Computed values

compound & system & theory & remark & Gibbs energy barrier at 25 °C (largest rise from the reactants or any minimum reached first) [kJ/mol] \\
\hline
scission of the Si–O bond in the borosilicate glass model cluster Si(OH)3-OB(OH)2 by aqueous HF2⁻ & 3 extra explicit H2O, [etchant] = 1 M, associative alternative to the lowest pathway found & ωB97M-V/SMD//B3LYP-D4 & this method missed its lab check & 36.2 \\